Sr2MgIn2 (space group P4/mbm), Sn substituting for In, 1 in 12
functional: SOGGA
remark: doubtful: it includes the strain energy of another functional's geometry
energy of substitution: -0.65 eV

ordered InP₀.₆₂₅As₀.₃₇₅ (space group P3m1, trigonal), neutral In vacancy defect (VIn) (site 3 of 8), 48 atoms/cell
functional: vdW-DF-cx
M_tot per cell: 1.093 μ_B
largest on-site spin moment: 0.572 μ_B

Sr4BiBr5 (space group C2/m), neutral Br vacancy (site 3 of 3), 30-atom cell, from the pure elements
functional: r2SCAN
defect formation enthalpy ΔH_f: 4.43 eV

CaPdO₃ (space group Cmcm, orthorhombic), O-site N (NO) (5-fold site), on 1 of 30 sublattice sites
functional: r2SCAN+D3(BJ)
calculated maximum gap around the Fermi energy: 1.095 eV
calculated energy of the lowest unoccupied state relative to the highest occupied state: 1.095 eV

D03 triiron aluminide
functional: r2SCAN
electronic density of states near the Fermi level (within about 0.4 eV): 0.763 states/eV per atom
spin polarization ratio near the Fermi energy: -54.52 %
largest on-site spin moment: 2.632 μ_B
measured: ordered moment 2.14 μB (for Fe, Fe I site)

PdNiIn₄ (space group Fmmm, orthorhombic)
functional: r2SCAN+SOC
electronic density of states near the Fermi level (within about 0.4 eV): 0.437 states/eV per atom

Ba₂Ca₂P₂O (space group I4/mmm, tetragonal)
functional: LMBJ
harmonic average of the effective mass of holes over crystal directions: 0.440 m_e

RuIr₄ (space group I4/m, tetragonal)
functional: MACE-MPA-0 (machine-learned potential)
ΔH_f: -0.02 eV/atom